Calculated properties

OsLiO4 (space group P2/c) was studied in HSE06, where its calculated energy band gap equals 0.00 eV.
FeCa2P2 (space group Ibam) was studied in r2SCAN, where its calculated energy band gap equals 0.21 eV.
Si2O3Br2 (space group I41) was studied in r2SCAN+rVV10, where its calculated energy band gap equals 5.07 eV.
Within HSE06, NbAgF6 (space group R-3) is found to have a calculated energy band gap of 4.46 eV.